Simulation summary

DFT-PBEsol predicts that rubidium calcium bromide (Rb2CaBr4) (space group C2/m, monoclinic) has a transverse elastic wave velocity in the polycrystal of 1.530 km/s and a θD^el of 155.8 K.